DFT results

According to r²SCAN, an O atom (bonded to 3 Ga; 2.68 Å from the defect) at an O vacancy holding one H (charge -1; as H on metal; the missing O was bonded to 1 In, 1 Ga and 2 Zn; nearest metals Ga at 1.9 Å, Zn at 2.0 Å, In at 2.2 Å, Zn at 2.7 Å and Ga at 3.5 Å) in amorphous InGaZnO4 with a low mass density of 5.53 g cm⁻³ (remark: not checked against measurements; a learned potential made the glass; it may ionize in a larger cell; metals trap two of the electrons, and in HSE06 such forms are almost never as stable as charge +1; without the cell's charged background, about 0.2 eV higher per unit of positive charge; with the core hole its sign may differ) has an initial-state O 1s core-level shift (CLS) from the mean O binding energy in the defect-free film of 0.46 eV and a change in the atom's initial-state O 1s binding energy on introducing the defect of -0.02 eV.